DFT results

| crystal | system | method | remark | transition level above valence band of amorphous InGaZnO4 (+5/+4) [eV] | transition level above valence band of amorphous InGaZnO4 (+4/+3) [eV] |
|---|---|---|---|---|---|
| N-decorated O vacancy near the interface of amorphous SiO2 on amorphous InGaZnO4 | 6.3 Å into the amorphous InGaZnO4 from interface 2 | hybrid DFT (HSE06) | one site in one model; the glass itself may hold the carrier; includes a wider rearrangement of the stack; an unsure charge correction; its depth differs with its charge; this method missed its lab check | 1.64 | 1.82 |